First-principles data

r²SCAN+rVV10 predicts that a loss peak (mostly the antisymmetric N-H stretch of hydrogen-bonded NH2 bonded to Hf and Si) in the infrared difference spectrum (after less before, reacting groups only, field normal to the surface, 20 cm-1 line width) of the step N-H* + N-HfCl3* → (N)2HfCl2* + HCl (earlier: HfCl4 binds at N-H and loses Cl as HCl) on β-Si3N4(0001) with 6.0 NH2/nm² and 6.0 NH/nm² (1.5 nm² surface cell) (remark: not checked against measurements; the product may have lower forms) has an infrared (IR) absorption intensity lost per simulation cell, as for one line of the same height of 23 km/mol.